Computed values

- (CH3)2NNH2(a) → N(CH3)2(a) + NH2(a) on Ru(0001) precovered with 5.9 × 10¹⁴ CH3/cm², lateral cell area: 1.02 nm²: harmonic transition-state theory on rev-vdW-DF2 (remark: this method missed its lab check on clean surfaces' barriers; any barrier to entering the layer is left out; may be too fast, as any rise to the separated fragments isn't counted) log10 of the reactive sticking coefficient at 300 °C, neglecting site blocking by the layer -1.7